Calculated properties

r2SCAN+rVV10 run on amorphous HfO2 with 6.7 OH per nm², reaction C6H6N* + H2 → aniline + H* at a full inhibitor layer of aniline (bound by aniline + OH* → C6H6N* + H2O; 4.2 per nm²), 1.19 nm² cell (remark: one patch of a glass that a learned potential made) finished: Bader charge on the reacting Hf atom in the transition state = 2.66 e, Bader charge on the reacting N atom in the transition state = -1.29 e